DFT results

1. Ni<sub>2</sub>IrGe (P4/mmm), neutral Vac<sub>Ge</sub> defect, simulation box of 32 atoms: BEEF-vdW (remark: doubtful: the cells may be in different spin or electronic states, so their differences needn't come from the stated change) density of electronic states g(E) within roughly 0.4 eV on either side of the Fermi level 1.007 states/eV per atom, total spin magnetic moment of the cell 4.228 μB
2. V<sub>2</sub>U (Fd-3m), neutral Va<sub>V</sub> defect, 24-atom simulation cell, V-rich chemical potentials: MACE-MPA-0 (machine-learned potential) formation energy -1.4 eV
3. Sn<sub>3</sub>ZrSe<sub>8</sub> (P2/m), 2D sheet, 2 layers thick: r²SCAN+D3(BJ) ionization potential 6.2 eV
4. NbTiSi<sub>2</sub>As<sub>2</sub> (P4mm), neutral Vac<sub>Si</sub> defect, simulation box of 24 atoms: PBEsol+SOC density of electronic states g(E) within roughly 0.4 eV on either side of the Fermi level 0.382 states/eV per atom
5. TaHfSSe<sub>3</sub> (P3m1), neutral Vac<sub>Hf</sub> defect, supercell size: 24 atoms, reference: pure elements: rVV10 formation energy 5.9 eV
6. AlIn<sub>4</sub>P<sub>4</sub>Sb (11-20) surface (Cm), 6.3 Å thin film: r2SCAN meta-GGA avg. NN distance r<sub>NN</sub> 2.509 angstrom, geometric slab thickness excluding atomic radii 5.301 angstrom, minimum atomic pair distance r<sub>min</sub> 2.316 angstrom
7. RuY<sub>3</sub>Ba (P6<sub>3</sub>/mmc), neutral Vac<sub>Y</sub> defect, simulation box of 30 atoms: HSE06 hybrid DFT density of electronic states g(E) within roughly 0.4 eV on either side of the Fermi level 0.772 states/eV per atom
8. Co<sub>3</sub>IrSi<sub>2</sub> (Pmc2<sub>1</sub>), neutral O<sub>i</sub> defect, supercell size: 24 atoms, reference: pure elements: r²SCAN+rVV10 (remark: doubtful: it includes the strain energy of another functional's geometry) formation energy 1.9 eV